- CdSe (cadmium selenide) [P4₂/mnm, no. 136]: r2SCAN+D3(BJ)-ATM (remark: doubtful) average high-frequency dielectric constant 6.061, static refractive index n(0) averaged over directions 2.462 [measured: CdSe (P63mc): electronic permittivity = 6.1, refractive index = 2.42 (wavelength above 8 um)]
- ZnTiF₆ (zinc hexafluorotitanate) [Fm3̄m, no. 225]: LDA average high-frequency dielectric constant 2.530, static refractive index n(0) averaged over directions 1.591, Δn (n_e − n_o) 0.000
- I₅In₄Rb [I4/m, no. 87]: r2SCAN average high-frequency dielectric constant 5.576, static refractive index n(0) averaged over directions 2.361
- CsNa₂RbTe₄Ti [P2, no. 3]: r2SCAN average high-frequency dielectric constant 4.066, static refractive index n(0) averaged over directions 2.016
- BaCa₂O₅Sr₂ [C2/m, no. 12]: r2SCAN+D3(BJ)-ATM average high-frequency dielectric constant 3.640, static refractive index n(0) averaged over directions 1.908
- HfMgN₄TiZn [P2/m, no. 10]: r2SCAN (remark: doubtful) average high-frequency dielectric constant 9.508, static refractive index n(0) averaged over directions 3.084
- H₆Na₂Pd [Fm3̄m, no. 225], +3% [001] uniaxial strain, lateral dimensions fixed: LDA average high-frequency dielectric constant 3.580, static refractive index n(0) averaged over directions 1.892, Δn (n_e − n_o) -0.002
- CaGeSeTe [P2/m, no. 10]: r2SCAN average high-frequency dielectric constant 10.83, static refractive index n(0) averaged over directions 3.291
- Tl4AgBr3I2 [C2/m]: r2SCAN average high-frequency dielectric constant 5.051, static refractive index n(0) averaged over directions 2.247
- Ga4P3As [P3m1], -0.5% biaxial strain in the (11-20) plane: PBEsol (remark: doubtful) average high-frequency dielectric constant 10.89, static refractive index n(0) averaged over directions 3.299
- Br₄CaCs₂I₂Mg [I4/mmm, no. 139]: PBEsol average high-frequency dielectric constant 3.497, static refractive index n(0) averaged over directions 1.870, Δn (n_e − n_o) 0.036
- AuInTe₂ [P1, no. 1]: r2SCAN (remark: doubtful) average high-frequency dielectric constant 9.886, static refractive index n(0) averaged over directions 3.144 [measured: AuInTe2 (amorphous): refractive index = 3.8 (film, at 650 nm)]